bare Ta(110), surface Ta atom (bonded to 10 Ta, and to O and C of the adsorbate; 0.1 Å above the adsorbate-free surface's top heavy atom; one of 5 alike) beside the adsorbed product of the step W(CO)5* → W(CO)4* + CO* (earlier: W(CO)6 dissociates at its bond to CO), coverage 0.81 per nm² by RPBE ΔSCF on r2SCAN+rVV10 geometries (remark: its lab check passed, but had no case like this; the product may have lower forms) -> core-level Ta 4f7/2 binding energy (from the Fermi level, calibrated to one measured line) 22.25 eV, core-level Ta 4f7/2 binding-energy shift (relative to the substrate's own line) 0.68 eV